Computed values

β-Ga2O3 (space group C2/m), Tc on Ga's site, on the Ga site with 6 O neighbours at a mean 2.00 Å, net spin 2 μB at charge +2 and 3 μB at charge +1 by HSE06 => ΔQ (+2/+1) 1.78 amu^½ Å, largest shift in atomic position between the relaxed +2 and +1 charge states 0.11 Å
c-Si, oxygen–carbon defect pair (Oᵢ–Cᵢ), spin-polarized, total moment 1 μB at charge state +1 and 0 μB at charge state 0 by HSE06 => ΔQ (+1/0) 0.79 amu^½ Å, largest shift in atomic position between the relaxed +1 and 0 charge states 0.06 Å
w-AlN, silicon-on-aluminum substitution (Si_Al), spin-polarized, total moment 1 μB at charge state 0 and 0 μB at charge state -1 by HISS (remark: one charge is never the lowest (negative U)) => ΔQ (0/-1) 2.98 amu^½ Å, largest shift in atomic position between the relaxed 0 and -1 charge states 0.48 Å
ordered Hf₀.₅Zr₀.₅O₂ (space group Pc, No. 7), gallium-on-hafnium substitution (Ga_Hf), spin-polarized, total moment 1 μB at charge state 0 and 0 μB at charge state -1 by HISS (remark: the same atoms are lower as another defect) => ΔQ (0/-1) 3.44 amu^½ Å, largest shift in atomic position between the relaxed 0 and -1 charge states 0.25 Å
baddeleyite (ZrO₂), aluminum-on-zirconium substitution (Al_Zr), spin-polarized, total moment 1 μB at charge state 0 and 0 μB at charge state -1 by r2SCAN (remark: the same atoms are lower as another defect) => ΔQ (0/-1) 2.23 amu^½ Å, largest shift in atomic position between the relaxed 0 and -1 charge states 0.16 Å
wurtzite GaN, vacancy–tin defect pair (V_Ga–Sn_Ga), spin-polarized, total moment 1 μB at charge state -1 and 0 μB at charge state -2 by DD-r²SCAN => ΔQ (-1/-2) 1.66 amu^½ Å, largest shift in atomic position between the relaxed -1 and -2 charge states 0.11 Å
monoclinic HfO2 (space group P21/c), Cu on Hf's site, net spin 2 μB at charge -1 and 1 μB at charge -2, in a metastable form at charge -1 by DD-r²SCAN => ΔQ (-1/-2) 3.53 amu^½ Å, largest shift in atomic position between the relaxed -1 and -2 charge states 0.18 Å
V_O near an interface of Hf₀.₅Zr₀.₅O₂/SiO₂/Si(001), 0.9 Å into the amorphous Hf0.5Zr0.5O2 from interface 3, the second interface of SiO2 with Hf0.5Zr0.5O2, at a site bonded to 1 Si + 2 Zr by HSE06 (remark: one site in one model; the glass itself may hold the carrier; includes a wider rearrangement of the stack; not converged with the cell's size; a lower structure may be missing; this method missed its lab check; includes rebonding) => ΔQ (+2/0) 21.8 amu^½ Å
an O vacancy near the interface of amorphous HfO2 on amorphous In3GaZn2O8, 2.0 Å into the amorphous HfO2 from interface 1, at a site bonded to 2 Hf + 1 Zn by HSE06 (remark: one site in one model; one charge is only metastable; not converged with the cell's size; a lower structure may be missing; this method missed its lab check; includes rebonding) => ΔQ (+2/0) 14.0 amu^½ Å
low quartz (SiO₂), vacancy–boron defect pair (V_O–B_Si), total magnetic moment 0 μB for q = +1 and 1 μB for q = 0, metastable configuration at q = 0 by HSE06 => ΔQ (+1/0) 9.90 amu^½ Å, largest shift in atomic position between the relaxed +1 and 0 charge states 0.98 Å
an O vacancy near the interface of SiO2 on the polar faces of GaN, 1.8 Å into the amorphous SiO2 from interface 2, the N face, (000-1), of GaN against SiO2, at a site bonded to 1 Ga + 1 Si by HSE06 (remark: one site in one model; the defect moves or rebonds away from this site; not converged with the cell's size; this method missed its lab check; includes rebonding) => ΔQ (+2/0) 15.9 amu^½ Å
interstitial H near the interface of amorphous Al2O3 on amorphous InGa3Zn2O8, 1.3 Å into the amorphous InGa3Zn2O8 from interface 2, bonded to 1 O at charge +1, bonded to 1 Ga + 1 In at charge -1 by HSE06 (remark: one site in one model; one charge is only metastable; this method missed its lab check; includes rebonding) => ΔQ (+1/0) 8.2 amu^½ Å
interstitial hydrogen near the interface of SiO₂ with Si₀.₇₅Ge₀.₂₅(001) pseudomorphically strained to Si, Si₀.₇₅Ge₀.₂₅ side of interface 2 at 6.8 Å, 1 Ge + 1 Si bonded (q = +1) and 1 Si bonded (q = -1) by HSE06 (remark: one site in one model; its depth differs with its charge; this method missed its lab check; includes rebonding) => ΔQ (+1/-1) 6.9 amu^½ Å
interstitial H near the interface of orthorhombic Hf0.5Zr0.5O2(100) on amorphous SiO2, 2.8 Å into the amorphous SiO2 from interface 2, bonded to 1 O at charge +1, bonded to 1 Si + 1 Zr at charge -1 by HSE06 (remark: one site in one model; its depth differs with its charge; this method missed its lab check; includes rebonding) => ΔQ (+1/-1) 6.9 amu^½ Å
alpha-Al₂O₃ (space group R-3c, No. 167), osmium-on-aluminum substitution (Os_Al), spin-polarized, total moment 2 μB at charge state +1 and 1 μB at charge state 0 by HSE06 => ΔQ (+1/0) 0.96 amu^½ Å, largest shift in atomic position between the relaxed +1 and 0 charge states 0.09 Å
β-Si₃N₄ (space group P6₃/m, No. 176), yttrium-on-silicon substitution (Y_Si), spin-polarized, total moment 1 μB at charge state 0 and 0 μB at charge state -1 by HSE06 => ΔQ (0/-1) 1.08 amu^½ Å, largest shift in atomic position between the relaxed 0 and -1 charge states 0.11 Å
interstitially incorporated H close to where an amorphous HfO₂ film meets a single layer of MoS₂, depth of 0.2 Å in amorphous HfO₂ from interface 1, 1 O neighbor(s) in charge state +1, 1 Hf neighbor(s) in charge state -1 by HSE06+D3(BJ) (remark: one site in one model; one charge is only metastable; this method missed its lab check; includes rebonding) => ΔQ (+1/-1) 18.3 amu^½ Å
Ga1 In1 O4 Zn1 (space group P2/m, No. 10), rhenium-on-gallium substitution (Re_Ga), cation-ordered structure, total magnetic moment 1 μB for q = +3 and 2 μB for q = +2 by HSE06 => ΔQ (+3/+2) 2.13 amu^½ Å, largest shift in atomic position between the relaxed +3 and +2 charge states 0.08 Å
diamond-cubic Ge (space group Fd-3m, No. 227), vacancy–nitrogen defect pair (V_Ge–N_Ge), spin-polarized, total moment 1 μB at charge state -2 and 0 μB at charge state -3 by DD-r²SCAN (remark: depends on the cell's size) => ΔQ (-2/-3) 2.52 amu^½ Å, largest shift in atomic position between the relaxed -2 and -3 charge states 0.12 Å
Zn-on-Hf substitutional defect near the amorphous HfO₂/amorphous InGaZn₄O₇ heterointerface, interface 1, depth 1.0 Å into a-HfO₂, 5 oxygen neighbors by HSE06 (remark: one site in one model; a metastable level; this method missed its lab check; includes rebonding) => ΔQ (+2/+1) 6.2 amu^½ Å
near-interface O vacancy in Si₄O₅N₂/Si(001), interface 2, depth 1.3 Å into a-Si₄O₅N₂, 2 silicon neighbors by HSE06 (remark: one site in one model; one charge is only metastable; this method missed its lab check; includes rebonding) => ΔQ (+1/0) 8.2 amu^½ Å
interstitial H near the interface of fully strained Si₀.₅Ge₀.₅ on Si(001), Si₀.₅Ge₀.₅ side of interface 1 at 8.1 Å, 1 Ge + 1 Si bonded (q = +1) and 1 Si bonded (q = -1) by HSE06 (remark: one site in one model; a metastable level; this method missed its lab check; includes rebonding) => ΔQ (+1/0) 6.8 amu^½ Å
wurtzite ZnO (space group P6₃mc, No. 186), hydrogen–vacancy defect pair (Hᵢ–V_O), total magnetic moment 0 μB for q = +3 and 1 μB for q = +2, metastable configuration at q = +3 by HSE06 (remark: one charge is never the lowest (negative U); the pair isn't bound at some charges) => ΔQ (+3/+2) 7.03 amu^½ Å, largest shift in atomic position between the relaxed +3 and +2 charge states 0.64 Å
an O vacancy near the interface of amorphous SiO2 on amorphous InGaZnO4 (model 2), 0.5 Å into the amorphous InGaZnO4 from interface 1, at a site bonded to 1 In + 1 Si + 1 Zn by HSE06 (remark: one site in one model; one charge is only metastable; the glass itself may hold the carrier; includes a wider rearrangement of the stack; not converged with the cell's size; a lower structure may be missing; this method missed its lab check; includes rebonding) => ΔQ (+2/0) 13.8 amu^½ Å